{"compound": "LuSbO4", "space_group": "P2/c", "method": "hybrid DFT (HSE06)", "theoretical band gap [eV]": 4.37}